First-principles data

1. clean diamond(001)-2×1, neutral Sn atom on C's site, 1.01 nm² cell: r²SCAN+rVV10 (remark: a structure isn't fully relaxed; includes a rearrangement of the surface; its electronic state is in doubt) Bader charge of the Sn atom (in the top atomic layer) 0.88 e
2. fluorinated (110) surface of rutile SnO2 bearing 9.3 F atoms per nm², top Sn atom (originally bonded to 5 O and 1 F) carrying 2 tfac (the surface has 2 F fewer; tfac = trifluoroacetylacetonate), 1.29 nm² cell: r²SCAN+rVV10 (remark: a state may be metastable; sensitive to the slab's thickness) Bader charge of the Sn atom 2.61 e, total Bader charge of the ligands -1.23 e, outward displacement of the Sn atom 1.14 Å, length of the Sn atom's shortest bond to the surface 2.02 Å, number of the Sn atom's remaining bonds to the surface 3